First-principles data

Dy₂Cu₂Sn(201) surface (P4/mbm) by r²SCAN (remark: on (201), O next to Dy, H to Cu and Dy) → DFT-r2SCAN reaction barrier for H₂O dissociation from the adsorbed molecular precursor 0.30 eV, final-state energy for H₂O dissociation onto adjacent sites (r2SCAN) -2.52 eV, transition-state (TS) energy for H₂O splitting at the r2SCAN level -0.683 eV
Zr₅ZnPb₃(0001) surface (P6₃/mcm) by r²SCAN (remark: on (0001), O next to Zr, H to Zn and Zr) → DFT-r2SCAN reaction barrier for H₂O dissociation from the adsorbed molecular precursor 0.13 eV, transition-state (TS) energy for H₂O splitting at the r2SCAN level -0.839 eV, final-state energy for H₂O dissociation onto adjacent sites (r2SCAN) -2.26 eV
Ta₅Rh(001) surface (C2/m) by r²SCAN (remark: on the Ta side of (001), next to Ta) → DFT-r2SCAN reaction barrier for H₂O dissociation from the adsorbed molecular precursor 0.27 eV, final-state energy for H₂O dissociation onto adjacent sites (r2SCAN) -2.86 eV, transition-state (TS) energy for H₂O splitting at the r2SCAN level -0.76 eV
Ta₂CoSi₂(311̄) surface (C2/m) by r²SCAN (remark: on (31−1), next to Ta) → DFT-r2SCAN reaction barrier for H₂O dissociation from the adsorbed molecular precursor 0.40 eV, final-state energy for H₂O dissociation onto adjacent sites (r2SCAN) -2.44 eV, transition-state (TS) energy for H₂O splitting at the r2SCAN level -0.567 eV